HSE06 (relaxed in HSE06) run on interstitial O in amorphous In-Ga-Zn oxide (In:Ga:Zn = 1:3:2), at a site where it rests at charge 0 as a peroxide ion, with O bonded to Ga at 1.94 Å, Ga at 2.12 Å, and O bonded to Zn at 2.02 Å, Ga at 2.16 Å, Zn at 2.19 Å, Fermi level at the conduction band minimum, against ½O2 (remark: a learned potential made the glass; not checked against measurements, and a related check on crystals missed; one site in one model) finished: defect formation energy, q = 0 = 0.96 eV, defect formation energy, q = -2 = -2.51 eV
HSE06 run on N interstitial near the SiO2/Si3N4 interface, 1.1 Å into the amorphous SiO2 from interface 2, bonded to 1 N + 1 Si at charge +1, bonded to 3 Si at charge -3, Fermi level at the VBM of amorphous Si3N4, against N2 molecules (remark: one site in one model; includes a wider rearrangement of the stack; the defect moves or rebonds away from this site; not converged with the cell's size; not checked against measurements) finished: formation energy (q = -2) = 7.41 eV